Calculated properties

crystal  space group  case  theory  remark  E_surf [J m-2]
Ba2PN3  Cmcm  (110) surface, 5.5 Å film  vdW-DF-cx  doubtful: it includes the strain energy of another functional's geometry  0.97
orthorhombic PdSn  -  (110) surface plane, thickness t = 6.6 Å  r2SCAN+SOC  doubtful: it includes the strain energy of another functional's geometry  1.16
Sr2Pt2Sn  #15  (100) surface plane, thickness t = 9.8 Å  HSE06  doubtful: it includes the strain energy of another functional's geometry  0.75
TaNi5  #12  (100) surface plane, thickness t = 3.8 Å  PET-OMat-S (machine-learned potential)  -  2.39
YAu2Ga2  #139  (100) surface plane, thickness t = 7.9 Å  PBEsol  -  1.23
B3PAsSb  #8  (010) surface plane, thickness t = 6.8 Å  r2SCAN  -  1.44
FeNi2  #139  (110) surface plane, thickness t = 8.7 Å  r2SCAN+rVV10  doubtful: it includes the strain energy of another functional's geometry  2.82
CaWO4  P2/c  (010) surface, 17.3 Å film  MACE-MPA-0 (machine-learned potential)  -  0.50
LaNiGe2  #62  (001) surface plane, thickness t = 15.7 Å  PET-OMat-S (machine-learned potential)  -  0.99
Ti4Ag3  I4/mmm  (110) surface, 6.1 Å film  r2SCAN  -  1.89
TaAuAg  P4/nmm  (110) surface, 4.0 Å film  r2SCAN+SOC  doubtful: it includes the strain energy of another functional's geometry  1.69
AgZnInSe3  #8  (010) surface plane, thickness t = 8.3 Å  HSE06  -  0.28
BaPdCuGa  R3m  (11-20) surface, 6.6 Å film  PBEsol  -  0.89
MgLaAgSi2  #119  (100) surface plane, thickness t = 8.5 Å  HSE06  doubtful: it includes the strain energy of another functional's geometry  1.26
La6AlSb2  #189  (10-10) surface plane, thickness t = 14.7 Å  r2SCAN+D3(BJ)  -  0.96
Nb2Te3  #12  (100) surface plane, thickness t = 12.4 Å  HSE06  doubtful: it includes the strain energy of another functional's geometry  0.01